DFT (PBEsol) predicts that barium strontium mercury arsenide (BaSrHgAs2) (P3m1, no. 156) (remark: doubtful) has a density of states within about 0.2 eV of the Fermi energy of 0.108 states/eV per atom. DFT (r2SCAN) gives iridium nickel silicide (IrNiSi2) (Pmc21, no. 26) a density of states within about 0.2 eV of the Fermi energy of 0.316 states/eV per atom. rVV10 predicts that a two-dimensional structure of ordered W0.5Mo0.5Te2 (Pmn21, no. 31) (2 layers) has a density of states within about 0.2 eV of the Fermi energy of 0.234 states/eV per atom. DFT (LDA) predicts that the (11-20) face of MoSiC2 (P63mc, no. 186) (6.2 Å film) has a density of states within about 0.2 eV of the Fermi energy of 0.440 states/eV per atom. PBEsol+SOC gives the (111) face of CaF2-type PtAl2 (13.6 Å film) a density of states within about 0.2 eV of the Fermi energy of 0.436 states/eV per atom. DFT (PBEsol) gives the (010) face of tantalum tungsten silicide (TaWSi4) (Cmmm, no. 65) (15.9 Å film) a density of states within about 0.2 eV of the Fermi energy of 0.351 states/eV per atom. PBE+D3(BJ) gives the (100) surface of MgIn3 (I4/mmm) (11.5 Å film) a density of states within about 0.2 eV of the Fermi energy of 0.389 states/eV per atom. DFT (r2SCAN) predicts that platinum nickel germanide (PtNiGe2) (Pmn21, no. 31) has a density of states within about 0.2 eV of the Fermi energy of 0.319 states/eV per atom. PBE+D3(BJ) gives a two-dimensional structure of 1T-TaS2 (2 layers) a density of states within about 0.2 eV of the Fermi energy of 0.492 states/eV per atom. DFT (PBE) predicts that Nb2SC (Imm2, no. 44) has a density of states within about 0.2 eV of the Fermi energy of 0.217 states/eV per atom, an average band velocity magnitude at E_F of 3.034 10⁵ m/s, a Hill-averaged shear modulus G_H of 153.2 GPa and an E_Hill of 373.9 GPa. DFT (PBEsol) gives NiAs-type PtSn a density of states within about 0.2 eV of the Fermi energy of 0.366 states/eV per atom and an average band velocity magnitude at E_F of 9.674 10⁵ m/s. DFT (r2SCAN) predicts that the Co-Ni-Al compound CoNiAl2 (P21, no. 4) has a density of states within about 0.2 eV of the Fermi energy of 0.735 states/eV per atom. DFT (PBEsol) gives the (11-20) surface of PtNi2Si6 (P-3m1) (3.9 Å film) a density of states within about 0.2 eV of the Fermi energy of 0.382 states/eV per atom. r²SCAN+rVV10 gives palladium silicide (PdSi) (Pmmn, no. 59) a density of states within about 0.2 eV of the Fermi energy of 0.228 states/eV per atom and an average band velocity magnitude at E_F of 7.694 10⁵ m/s. DFT (LDA) gives the W-Mo compound WMo2 (Fmmm, no. 69) a density of states within about 0.2 eV of the Fermi energy of 0.581 states/eV per atom and an average band velocity magnitude at E_F of 7.441 10⁵ m/s. DFT (LDA) predicts that the (11-20) face of trigonal BaSi2 (12.2 Å film) has a density of states within about 0.2 eV of the Fermi energy of 0.324 states/eV per atom. DFT (LDA) gives RuCoNiSi6 (Imm2) a density of states within about 0.2 eV of the Fermi energy of 0.393 states/eV per atom. DFT (r2SCAN) gives the (010) face of ordered Ga0.5Al0.5Sb (Cm, no. 8) (5.6 Å film) a density of states within about 0.2 eV of the Fermi energy of 0.308 states/eV per atom. DFT (PBEsol) gives a (110) thin film of Li-Ag compound LiAg (about 13 Å thick, with Ti for the outermost Li) (remark: doubtful) a density of states within about 0.2 eV of the Fermi energy of 0.769 states/eV per atom. DFT (PBE) gives the (001) surface of Ta2NbC3 (Immm) (9.5 Å film) a density of states within about 0.2 eV of the Fermi energy of 0.405 states/eV per atom. r²SCAN+rVV10 gives the (10-11) surface of Co2Ni2Cu (R-3m) (6.4 Å film) a density of states within about 0.2 eV of the Fermi energy of 0.770 states/eV per atom, a degree of spin polarisation around E_F of -60.64 % and a largest atomic spin magnetic moment of 2.060 μ_B. r²SCAN+D3(BJ) gives the (111) face of Au (9.5 Å film) a density of states within about 0.2 eV of the Fermi energy of 0.294 states/eV per atom. DFT (PBE) predicts that the (10-10) face of In (P63/mmc, no. 194) (14.5 Å film) has a density of states within about 0.2 eV of the Fermi energy of 0.471 states/eV per atom. DFT (LDA) predicts that a (001) thin film of V-W compound VW2 (about 13 Å thick ({110} on the underlying cubic axes), with Mo for the outermost W) has a density of states within about 0.2 eV of the Fermi energy of 0.716 states/eV per atom. DFT (PBE) predicts that the (110) face of Co-Pt-Pd compound Co2PtPd (Pmmm, no. 47) (4.4 Å film) has a density of states within about 0.2 eV of the Fermi energy of 1.329 states/eV per atom, a degree of spin polarisation around E_F of -77.16 % and a largest atomic spin magnetic moment of 2.011 μ_B. DFT (PBE) predicts that α-Sn (Fd-3m, no. 227) (remark: doubtful) has a density of states within about 0.2 eV of the Fermi energy of 0.091 states/eV per atom. DFT (PBE) gives niobium iron cobalt silicide (NbFeCoSi) (F-43m, no. 216) a density of states within about 0.2 eV of the Fermi energy of 0.303 states/eV per atom, an average band velocity magnitude at E_F of 2.627 10⁵ m/s, a degree of spin polarisation around E_F of 87.42 % and a largest atomic spin magnetic moment of 1.103 μ_B. DFT (PBEsol) gives cadmium tin telluride (CdSnTe3) (R3m, no. 160) a density of states within about 0.2 eV of the Fermi energy of 0.574 states/eV per atom. DFT (LDA) predicts that the (100) face of SnSi2CGe2 (Imm2, no. 44) (5.4 Å film) has a density of states within about 0.2 eV of the Fermi energy of 0.303 states/eV per atom. DFT (PBEsol) gives the (100) face of hafnium vanadium silicide (HfVSi) (P4/nmm, no. 129) (9.1 Å film) a density of states within about 0.2 eV of the Fermi energy of 0.855 states/eV per atom. vdW-DF predicts that a two-dimensional structure of yttrium bromide (YBr) (P-3m1, no. 164) (1 layer) has a density of states within about 0.2 eV of the Fermi energy of 1.423 states/eV per atom. DFT (r2SCAN) gives a (010) thin film of titanium silicide (TiSi) (about 8 Å thick) a density of states within about 0.2 eV of the Fermi energy of 0.729 states/eV per atom.